Simulation summary

HSE06+D3 run on Bi₄Sb₂Se₄Te₅ (Cm), 2D sheet, 2 ML finished: cleavage energy = 0.23 J m-2
r2SCAN+rVV10 run on NbCo₂Te₃ (P2₁/m), 2D sheet, 1 layer thick finished: cleavage energy = 0.38 J m-2